First-principles data

We ran r2SCAN on orthorhombic YScMn3FeGe4(013) (Pmm2) and found that its surface energy is 1.04 J/m2.
When defect chalcopyrite mercury gallium sulfide(103) is calculated with r2SCAN, the surface energy is 0.54 J/m2.
We ran r²SCAN+rVV10 on the (10-13) surface of hcp Cd (P63/mmc) and found that its surface energy is 0.75 J/m2. As measured, Cd (phase not stated) has a mean surface energy of 0.67 J/m² (573 K).
We ran r2SCAN on orthorhombic silver(I) sulfide(130) (Cmcm) and found that its surface energy is 0.38 J/m2.